Calculated properties

Compound, Space group, System, Functional, Remark, Defect formation energy [eV]
CsAgAu2Se2, "C2/m, monoclinic", "neutral gold vacancy, 36-atom cell, from the pure elements", DFT (LDA), doubtful: it includes the strain energy of another functional's geometry, 1.00
Hf3Zr4CN6, "P1, triclinic", "neutral nitrogen vacancy (site 1 of 6), 28-atom cell, from the pure elements", DFT-HSE06, doubtful: it includes the strain energy of another functional's geometry, 3.27
InGa5N5Sb, "P3m1, trigonal", "neutral nitrogen vacancy (site 1 of 5), 36-atom cell, from the pure elements", DFT-r2SCAN, -, 2.68
Fe6CoPtNi4, "Cm, monoclinic", "neutral nickel antisite on the iron site (site 2 of 6), 36-atom cell, from the pure elements", DFT-PBEsol, -, -0.04
TiV2MoO10, P4, "neutral O vacancy (next to 1 Mo), 28-atom cell, from the pure elements", DFT-HSE06, doubtful: it includes the strain energy of another functional's geometry, 3.55
Sn3Sb2As, "I4/mmm, tetragonal", "neutral tin vacancy (next to 1 As and 5 Sb), 30-atom cell, from the pure elements", DFT-HSE06, doubtful: it includes the strain energy of another functional's geometry, 1.03
Au6AgSn, "P-6m2, hexagonal", "neutral gold vacancy (site 2 of 2), 24-atom cell, from the pure elements", PET-MAD-S 1.6 (machine-learned potential), -, 0.26
SrPd2Bi2, P-1, "neutral Pd interstitial, 30-atom cell, from the pure elements", vdW-DF-cx, doubtful: it includes the strain energy of another functional's geometry, -0.07
Hf3VC2As2, "P3m1, trigonal", "neutral hafnium vacancy (site 1 of 3), 32-atom cell, from the pure elements", DFT-PBEsol, -, 5.26
Ba2Au2SnAs, "P-6m2, hexagonal", "neutral gold vacancy (next to 3 As), 24-atom cell, from the pure elements", DFT-PBEsol, -, 0.98
ordered Zr0.875Ti0.125N, "P4/mmm, tetragonal", "neutral hydrogen interstitial, 32-atom cell, from the pure elements", r2SCAN+SOC, -, 1.42
Pb7Se4Te3, "Cm, monoclinic", "neutral selenium antisite on the lead site (site 2 of 7), 42-atom cell, from the pure elements", MACE-MPA-0 (machine-learned potential), -, 1.93
Co6BSi2, "P-62m, hexagonal", "neutral silicon vacancy, 27-atom cell, from the pure elements", r2SCAN+rVV10, -, 2.22
In2AlTe4, "I-42m, tetragonal", "neutral aluminum self-interstitial, 28-atom cell, from the pure elements", r2SCAN+rVV10+SOC, doubtful: it includes the strain energy of another functional's geometry, 1.29
Sc4In2AlN7, Imm2, "neutral N vacancy (site 1 of 7), 28-atom cell, from the pure elements", DFT-HSE06, doubtful: it includes the strain energy of another functional's geometry, 3.34
In5GaAl2As8, Pm, "neutral In vacancy (site 5 of 5), 32-atom cell, from the pure elements", DFT-r2SCAN, doubtful, 3.72
Ruddlesden-Popper SrGd2Al2O7, -, "neutral aluminum vacancy, 48-atom cell, from the pure elements", DFT-HSE06, doubtful: it includes the strain energy of another functional's geometry, 14.31
AuInBi, "P3m1, trigonal", "neutral gold self-interstitial, 36-atom cell, from the pure elements", DFT (LDA), doubtful: it includes the strain energy of another functional's geometry, 0.44
LaScGe2O7, C2, "neutral O vacancy (site 2 of 4), 33-atom cell, from the pure elements", DFT-PBEsol, -, 3.65
SiO2 (silicon dioxide), "Pmma, orthorhombic", "neutral silicon vacancy (site 2 of 2), 36-atom cell, Si-rich", MACE-MPA-0 (machine-learned potential), -, 15.61
BaLaNO, Pmc21, "neutral N interstitial, 32-atom cell, from the pure elements", DFT-PBEsol, -, 0.11
ZrNiGe2, "P4/nmm, tetragonal", "neutral zirconium vacancy, 32-atom cell, from the pure elements", DFT (LDA), doubtful: it includes the strain energy of another functional's geometry, 4.13
ScHfGa6, P4/mmm, "neutral Sc-on-Ga antisite (next to 8 Ga and 4 Hf), 32-atom cell, from the pure elements", DFT-HSE06, doubtful: it includes the strain energy of another functional's geometry, -0.17
Ta5Sb4, "I4/m, tetragonal", "neutral tantalum antisite on the antimony site, 27-atom cell, Sb-rich", DFT-HSE06, doubtful: it includes the strain energy of another functional's geometry, 3.10